DFT results

tetragonal ClTe₂Tl₅ in I4/mcm, no. 140 was studied in r²SCAN+rVV10, where its incompressibility equals 26 GPa.